Q: What does PET-OMat-S (machine-learned potential) give for InAl2As3 (Pmn21)?
A: The E_form is -0.4 eV per atom.

Task: estimate the HSE06 result for a (100)-oriented surface of ordered In0.2Ga0.8Sb (I-4) (film thickness 14.7 Å).
Answer: surface energy γ 0.7 J/m2

Q: What does MACE-MPA-0 (machine-learned potential) give for MnAuGa2 (Pmma)?
A: The V/N is 16 Å³ per atom.

Q: What does PBEsol give for Ni3Ge (Pmmn)?
A: The V/N is 11 Å³ per atom.

Task: estimate the r2SCAN+rVV10 result for δ-WC.
Answer: DOS within ~0.4 eV of E_F 0.144 states/eV per atom

Task: estimate the HSEsol result for a sheet of In2Ga2SSe3 (Pm) (1 layer).
Answer: calculated bandgap energy 2.4 eV

Q: What does r²SCAN give for BeNaAgSiSe4 (I-4) (remark: doubtful)?
A: The m_h* (harmonic average over directions) is 1.675 m_e.

Task: estimate the HSE06 result for BaSrNiF6 (P3m1).
Answer: magnetization M 0.2 μB/atom

Q: What does HSE06 give for Sb substituting for Te in a sheet of HfZrS2Te2 (12.5% Sb) (remark: doubtful)?
A: The total spin magnetic moment of the cell is 0.000 μ_B and the maximum site-projected spin moment is 0.000 μ_B.

Task: estimate the r²SCAN result for a neutral Mo-site vacancy (site 1 of 2) in a sheet of TaMo2S6 (27-atom cell, μ_i = μ_i(pure element)).
Answer: formation energy E_f 6.8 eV

Task: estimate the r²SCAN result for a W atom occupying a Ge lattice site in Bi2Ge3O9 (P63/m) (site fraction 1/6) (remark: doubtful: it includes the strain energy of another functional's geometry).
Answer: ΔE_sub 0.9 eV

Task: estimate the HSE06 result for ZrRh3Ge2 (P63/mmc).
Answer: calculated bandgap energy 0.0 eV

Task: estimate the r²SCAN result for Ga4Al3N7 (Imm2).
Answer: theoretical density 4.945 g cm⁻³, mean nearest-neighbor separation 1.903 Å, lattice parameter along the a axis 3.144 Å, b 22.01 Å, c-axis lattice parameter 4.442 Å and Ga–neighbour distance averaged over the 4 closest atoms 1.951 Å

Task: estimate the r²SCAN result for a 2D sheet of TiSnS3Se (remark: doubtful).
Answer: electron affinity 5.6 eV

Task: estimate the vdW-DF3-opt1 result for a (010)-oriented surface of HfPd6Zn5 (Cmmm) (film thickness 18.1 Å).
Answer: workfunction 4.7 eV

Q: What does rev-vdW-DF2 give for neutral antisite Al on the Mo sublattice (next to 12 Al) in WMo3Cu2Al10 (Cmmm) (32-atom cell, μ_i = μ_i(pure element)) (remark: doubtful: it includes the strain energy of another functional's geometry)?
A: The formation energy E_f is 2.1 eV.

Task: estimate the HSE12s result for a (110)-oriented surface of SrAu2Ge2 (P4/nmm) (film thickness 6.7 Å).
Answer: DOS within ~0.2 eV of E_F 0.515 states/eV per atom

Q: What does r2SCAN+rVV10 give for Pb substituting for As (site 2 of 2) in Nb4AsP3 (Pm) (1 in 4)?
A: The calculated occupied-unoccupied gap is 0.000 eV.

Q: What does r²SCAN give for a Pb atom occupying a Si lattice site (next to 4 Si) in ordered Si0.5Sn0.5 (I-4) (site fraction 1/15)?
A: The lattice parameter along the a axis is 9.557 Å, the c-axis lattice parameter is 6.048 Å, the mean dopant-site bond length (CN = 4) is 2.653 Å and the volume change per atom is 2.770 %.

Q: What does LDA give for a neutral Mg-site vacancy in Mg2Zn5Te7 (Imm2) (calculated in a cell of 28 atoms) (remark: doubtful)?
A: The total spin magnetic moment of the cell is 0.000 μ_B.

Task: estimate the MACE-MPA-0 (machine-learned potential) result for a (100)-oriented surface of Zr3W3N4 (C2) (film thickness 11.8 Å).
Answer: surface energy γ 1.7 J/m2

Task: estimate the BEEF-vdW result for neutral antisite Ga on the Cu sublattice (site 2 of 2) in Cu2GaAlO4 (Pmma) (32-atom cell, μ_i = μ_i(pure element)) (remark: doubtful: it includes the strain energy of another functional's geometry).
Answer: formation energy E_f 0.6 eV

Task: estimate the r2SCANh result for MgCd4ZnTe6 (P3m1).
Answer: calculated largest gap near E_F 1.867 eV and calculated occupied-unoccupied gap 1.867 eV

Q: What does PBEsol+SOC give for a Cu atom occupying a Mg lattice site in Mg6SnO8 (Fm-3m) (site fraction 1/24)?
A: The total spin magnetic moment of the cell is 0.997 μ_B, the maximum site-projected spin moment is 0.597 μ_B and the largest orbital moment magnitude on any atom is 0.045 μ_B.

Task: estimate the HSE06 result for a (10-10)-oriented surface of La3RhIn3Sn2 (P-62m) (film thickness 19.9 Å) (remark: doubtful: it includes the strain energy of another functional's geometry).
Answer: surface energy γ 0.8 J/m2

Q: What does r²SCAN give for a Lu atom occupying an Ag lattice site in alpha′-Ag3In (site fraction 1/24) (remark: doubtful)?
A: The ΔE_sub is -0.7 eV.

Q: What does r²SCAN give for a (110)-cut slab of MgMnRhPt (thickness ≈ 9 Å, Li substituted for the outermost Mg)?
A: The calculated bandgap energy is 0.0 eV.

Task: estimate the PBEsol result for a (100)-cut slab of Mg2LaSnGe (thickness ≈ 9 Å, In substituted for the outermost Mg).
Answer: workfunction 3.8 eV

Task: estimate the HSE06 result for a (100)-oriented surface of LiSrBi (Pnma) (film thickness 16.2 Å) (remark: doubtful: the cells may differ in a second way, such as a distortion that only some of them made, so their differences needn't come from the stated change).
Answer: surface energy γ 0.8 J/m2

Task: estimate the HSE12s result for the (100) surface of Rb2ZnAsH (P21/m) (13.4 Å film).
Answer: electron affinity 0.9 eV

Q: What does evGW0@r2SCAN give for a neutral Se-site vacancy (next to 1 Cd, 1 Hg and 2 Pb) in PbCd2Hg2Se5 (P1) (calculated in a cell of 30 atoms) (remark: doubtful: the k-mesh, or the interpolation on it, may be too coarse)?
A: The calculated largest gap near E_F is 0.758 eV and the calculated occupied-unoccupied gap is 0.758 eV.

Q: What does HSE06 give for a (010)-oriented surface of TiTaO4 (P21/c) (film thickness 9.4 Å)?
A: The magnetization M is 0.2 μB/atom.